DFT results

Within MACE-MPA-0 (machine-learned potential), a sheet of Hf3TeSe2S3 is found to have an alloy formation energy referenced to the corresponding HfSeS and HfTeS sheets of -1.811 meV/atom.